Compound  Symmetry  Case  Method  Remark  Relative energy vs. the C2/m ordering with 52% heteroatomic pairs [meV per atom]
Hf2Ti5N7  No. 12  ordered, space group C2/m, 43% unlike pairs  LDA (VWN)  doubtful: it includes the strain energy of another functional's geometry  -4.919